Calculated properties

NaYbS2 (R-3m) | DFT (PBE) | spin contribution to the Yb magnetic moment: 0.52 μB
zircon-type YbPO₄ | r2SCAN+D4 | spin contribution to the Yb magnetic moment: 0.97 μB